{"compound": "alpha-Al₂O₃", "space_group": "R3̄c, #167", "system": "carbon substitutional on oxygen adjacent to a zinc substitutional on aluminum (CO–ZnAl), charge 0, spin 1/2, about C1 symmetry, nucleus: C with 1 O at 1.57 Å and 3 Al at 1.94 to 2.04 Å, part of the defect and with the most spin", "method": "HSE06", "remark": "this charge is never the stable one", "¹³C hyperfine A-tensor eigenvalue closest to zero [MHz]": -4.15, "principal ¹³C hyperfine coupling constant of intermediate magnitude [MHz]": -7.10, "A(¹³C) principal value (largest in magnitude) [MHz]": 208, "core contribution to A_iso(¹³C) [MHz]": -80.1}
{"compound": "CoSi₂", "space_group": "Fm3̄m, #225", "system": "cleavage fracture on a (111) plane decorated with Ru_Co substitutional defects, CaF2-type structure, Ru areal density 2.05 nm⁻² or 1 per 4 in-plane primitive cells, neutral supercell, cut between layers spaced 1.53 Å, Si outermost on both faces", "method": "PBEsol on rescaled r²SCAN geometries", "remark": "not checked against measurements", "relaxed ΔW_sep per Ru atom (bulk-to-surface E_seg, negative if embrittling) [eV]": -0.40, "relative change in relaxed W_sep vs. the pure crystal [%]": -3.8, "energy per unit cross-sectional area to cleave into two relaxed surfaces [J/m²]": 3.29}
{"compound": "fragmentation of surface-bound Ir(cyclo[C(CH₂)CHCHCHCH])(cod) into Ir(cod) and cyclo[C(CH₂)CHCHCHCH] adsorbates on iridium (211)", "system": "cod: 1,5-cyclooctadiene", "method": "harmonic transition-state theory on optB88-vdW//rev-vdW-DF2", "remark": "the same calculation in rev-vdW-DF2 missed its lab check on barriers; an adsorbate's ring lies on the surface, and has nearly left its metal", "log₁₀ of the forward rate constant kf (s⁻¹) at 200 °C": 9.7, "log₁₀ of the forward rate constant kf (s⁻¹) at 300 °C": 10.3, "log₁₀ of the forward rate constant kf (s⁻¹) at 400 °C": 10.8}
{"compound": "amorphous In-Ga-O with In:Ga = 1:1", "system": "O atom (bonded to 3 In; 2.80 Å from the defect) at an O vacancy (charge +2; the missing O was bonded to 1 In and 2 Ga; nearest metals In at 2.4 Å, Ga at 2.9 Å, In at 3.3 Å, Ga at 3.4 Å and Ga at 3.5 Å)", "method": "LAK on r²SCAN geometries", "remark": "such values missed their lab check; a learned potential made the glass; includes a lasting rearrangement of the glass", "NQCC C_Q for ¹⁷O [MHz]": 5.62}